r2SCAN gives K4Na4O2ICl3 in Amm2 (remark: doubtful: the cell and its end members may not have kept one structure) an energy of mixing from K2Na2OI2 and K2Na2OCl2 in the I4/mmm structure of 10.09 meV/atom.